Simulation summary

| crystal | case | functional | remark | log10(k_∞/cm³ molecule⁻¹ s⁻¹) at 100 °C | log10(k_∞/cm³ molecule⁻¹ s⁻¹) at 200 °C | log10(k_∞/cm³ molecule⁻¹ s⁻¹) at 300 °C | log10(k_∞/cm³ molecule⁻¹ s⁻¹) at 400 °C |
|---|---|---|---|---|---|---|---|
| gas-phase reaction PtH(CH3)(COD) + AlH3 → PtH2(COD) + AlH2(CH3) | cod: 1,5-cyclooctadiene | transition-state theory with Eckart tunneling on PW6B95-D3(BJ)//ωB97X-D3(BJ) | not checked against measurements; in ωB97M-V at 300 °C it's limited by collisions, so only an upper bound; one step's saddle wasn't found in DFT; overstated, as the saddle lies below the reactants | -9.4 | -9.3 | -9.4 | -9.6 |
| gas-phase reaction of (η5-C5H5)In with HI to form InI and C5H6 | - | transition-state theory with Eckart tunneling on PBE0-D3(BJ)//ωB97X-D3(BJ) | the same calculation in ωB97M-V missed its lab check on rates | -15.4 | -14.9 | -14.5 | -14.2 |
| gas-phase ligand metathesis Ta(N(CH3)2)5 + SiH2Cl2 → TaH(N(CH3)2)4 + SiHCl2N(CH3)2 | - | transition-state theory with Eckart tunneling on PBE0-D3(BJ)//ωB97X-D3(BJ) | not checked against measurements; overstated, as the saddle lies below the reactants | -18.4 | -18.3 | -18.1 | -18.0 |
| oxidative addition of SiH2Cl2 to Ir(acac)(cod) in the gas phase, giving Ir(SiH2Cl)(acac)(cod)Cl | acac: acetylacetonate, cod: 1,5-cyclooctadiene | transition-state theory with Eckart tunneling on PBE0-D3(BJ)//ωB97X-D3(BJ) | the same calculation in ωB97M-V missed its lab check on rates; may be far slower at low pressure | -21.0 | -20.0 | -19.2 | -18.7 |